At the a dielectric-dependent hybrid + spin-orbit coupling level, the YIn₀.₇₅Al₀.₂₅O₃–PbTiO₃ heterointerface, (001) orientation, at the in-plane lattice constant of PbTiO₃ (remark: this method failed a lab check: barrier for electrons) shows an electron barrier from the first layer into the second of -1.998 eV. At the HSE06 + spin-orbit coupling level, AlAs0.625P0.375/Al0.9375Ga0.0625P on GaAs(001) shows an electron barrier from the first layer into the second of -0.240 eV, a hole barrier from the first layer into the second of 0.176 eV, a computed first layer's gap of 1.935 eV and a computed second layer's gap of 1.870 eV. According to HSE06 + spin-orbit coupling, the CdSe₀.₇₅S₀.₂₅–CdSe₀.₈₇₅S₀.₁₂₅ heterointerface, (001) orientation, at the in-plane lattice constant of ZnSe₀.₁₂₅Te₀.₈₇₅ has an electron barrier from the first layer into the second of -0.013 eV, a hole barrier from the first layer into the second of -0.067 eV, a computed first layer's gap of 1.511 eV and a computed second layer's gap of 1.431 eV. According to HSE06 + spin-orbit coupling, the Hg₀.₁₈₇₅Zn₀.₈₁₂₅S₀.₇₅Te₀.₂₅–GaAs heterointerface, (110) orientation, at the in-plane lattice constant of GaAs (remark: this method failed a lab check: barrier for electrons) has an electron barrier from the first layer into the second of 0.257 eV.